formula	symmetry	method	shear modulus [GPa]	Young's modulus [GPa]
AgIn$_{2}$NaSe$_{4}$	R$\bar{3}$m	r²SCAN+rVV10	27	70
AcGe$_{3}$Ni	I4mm	DFT (PBEsol)	55	139
LiMoO$_{4}$Ti	P4$_{1}$22	r²SCAN+U	57	146
PdIn	P213	r²SCAN+rVV10	38	105
CdCu$_{2}$O$_{4}$Pt	C2/m	r²SCAN+rVV10	35	96
niobium oxyphosphate	Cc	DFT (r2SCAN)	47	113
ordered U$_{2}$W$_{0.5}$Mo$_{0.5}$	P6/mmm	DFT-LDA	102	265
NO$_{2}$ThY	P3m1	DFT (r2SCAN)	53	141